B-doped Σ13 (510)[001] symmetric tilt grain boundary of bcc Mo, interstitially segregated, 1.32 solute atoms per square nanometre
functional: DFT (r2SCAN)
minimum B–Mo separation: 2.33 angstrom
QTAIM (Bader) atomic charge of the B solute: -1.14 e
Δδ_n (normal expansion, relative to clean GB): 0.05 angstrom